Computed values

| compound | space group | functional | electron effective mass m_n* (density of states) [m₀] | conduction band effective density of states N_c at 300 K [cm⁻³] | spacing of the two lowest CBs [eV] | m_h* [m₀] | effective hole mass for density of states calculations [m₀] | N_v at 300 K [cm⁻³] |
|---|---|---|---|---|---|---|---|---|
| C5H12ClN | P21/c | r²SCAN+rVV10 | 9.0 | 6.8e+20 | 0.00 | 8.9 | 15 | 1.4e+21 |